First-principles data

Task: estimate the optB86b-vdW on r²SCAN geometries result for palladium impurity atoms dissolved in RuTi [Pm-3m] (rich limits from the elemental reference phases or the onset of spontaneous vacancy formation, neglecting secondary compound phases) (remark: the same calculation in r2SCAN missed its lab check; may not be converged with the cell's size; this route is in doubt).
Answer: activation energy for Ti-vacancy-mediated diffusion at equilibrium under Ru-rich conditions, referenced to the most stable site 4.88 eV and equilibrium Ea for Ti-vacancy-assisted diffusion from the ground-state site, Ti-rich 9.17 eV

Task: estimate the DFT (r2SCAN) result for rhodium impurity atoms dissolved in titanium diboride [P6/mmm] (rich limits from the elemental reference phases or the onset of spontaneous vacancy formation, neglecting secondary compound phases) (remark: this method missed its lab check; may not be converged with the cell's size; this route is in doubt).
Answer: equilibrium Ea for Ti-vacancy-assisted diffusion from the ground-state site, Ti-rich 10.54 eV and activation energy for Ti-vacancy-mediated diffusion at equilibrium under B-rich conditions, referenced to the most stable site 6.62 eV

Task: estimate the optB86b-vdW on r²SCAN geometries result for dissolved Fe in Ti2N [P42/mnm] (rich limits set by the pure elements or spontaneous vacancies, ignoring other compounds) (remark: the same calculation in r2SCAN missed its lab check).
Answer: equilibrium Ea for Ti-vacancy-assisted diffusion from the ground-state site, Ti-rich 5.98 eV and activation energy for Ti-vacancy-mediated diffusion at equilibrium under N-rich conditions, referenced to the most stable site 3.56 eV

Task: estimate the RPBE on r²SCAN geometries result for lanthanum impurity atoms dissolved in pentatitanium trisilicide [P6_3/mcm] (rich limits from the elemental reference phases or the onset of spontaneous vacancy formation, neglecting secondary compound phases) (remark: the same calculation in r2SCAN missed its lab check; this route is in doubt).
Answer: equilibrium Ea for Ti-vacancy-assisted diffusion from the ground-state site, Ti-rich 4.96 eV and activation energy for Ti-vacancy-mediated diffusion at equilibrium under Si-rich conditions, referenced to the most stable site 3.76 eV